DFT (r2SCAN) run on Sb atom inserted into amorphous Ni₅₀Zr₅₀, relaxed from the largest voids, site-averaged (remark: a learned potential made the glass) finished: net Bader charge on Sb in the relaxed resting position = -0.91 e, V_B(Sb), relaxed site = 24.6 Å³, μ(Sb) at the equilibrium site = 0 μ_B, distance from Sb to its nearest neighbor at rest = 2.50 angstrom
DFT (r2SCAN) run on orthorhombic NiSi (nickel monosilicide) [No. 62], Sb diffusing by the vacancy mechanism, Si sublattice, paired with V_Si, lattice parameters b < a < c finished: q_Bader(Sb) at the transition state = 0.38 e, transition-state antimony magnetic moment = 0 μ_B, V_rel (saddle point) = 9.4 Å³, shortest Sb-Ni interatomic distance at the saddle point = 2.40 angstrom, shortest Sb-Si interatomic distance at the saddle point = 2.73 angstrom
DFT (r2SCAN) run on Sb atom inserted into amorphous Hf₄₁Si₁₁N₄₈, relaxed from the largest voids, site-averaged (remark: a learned potential made the glass) finished: net Bader charge on Sb in the relaxed resting position = -1.03 e, V_B(Sb), relaxed site = 30.3 Å³, μ(Sb) at the equilibrium site = 0 μ_B, distance from Sb to its nearest neighbor at rest = 2.67 angstrom
DFT (r2SCAN) run on cubic RuAl (ruthenium aluminide) [No. 221], Sb on the Ru site finished: Sb Bader charge = -0.72 e, magnetic moment on the Sb atom = 0 μ_B, V_rel = 9.0 Å³, minimum Sb-Al distance = 2.80 angstrom, minimum Sb-Ru distance = 2.88 angstrom